Computed values

Task: estimate the r2SCAN result for cubic ordered VW0.5Mo0.5 (space group Fm-3m).
Answer: K0 248 GPa

Task: estimate the r2SCAN result for orthorhombic Mo2N (space group Pmmn).
Answer: elastic modulus c44 133 GPa, elastic modulus c55 26.2 GPa and elastic modulus c66 170 GPa

Q: What does r2SCAN+U give for Na2BaCoV2O8 (space group P-3)?
A: The electron density-of-states effective mass is 2.1 m_e, the CB effective density of states at 300 K is 7.6e+19 per cm³, the energy separation to the next conduction band of the same spin is 0.45 eV, the separation between the spin-up and spin-down conduction band minima is 0.45 eV, the effective mass of holes is 3.8 m_e and the density of states effective mass of holes is 2.5 m_e.

Q: What does HSE06 give for Mg6ZrS8 (space group Fm-3m)?
A: The calculated Eg (direct) is 3.04 eV and the calculated band gap including spin-orbit coupling is 2.96 eV.

Task: estimate the HSE06 result for Tl2CoMnCl6 (space group P-1).
Answer: calculated E_gap 3.97 eV

Q: What does r2SCAN give for Sc3TiC2Se2 (space group P3m1)?
A: The V/N is 15.5 Å³/atom.

Task: estimate the r2SCAN result for tetragonal ordered Ge0.5Si0.5S2 (space group I-4).
Answer: electron density-of-states effective mass 1.1 m_e, CB effective density of states at 300 K 2.9e+19 per cm³, gap to the next-higher conduction band 1.05 eV, effective mass of holes 1.6 m_e, density of states effective mass of holes 3.7 m_e and hole effective density of states (Nv) at 300 K 1.8e+20 per cm³

Task: estimate the r2SCAN+rVV10 result for orthorhombic TlPb2NpCl8 (space group Pmmm).
Answer: site-projected magnetic moment of Np 3.75 Bohr magnetons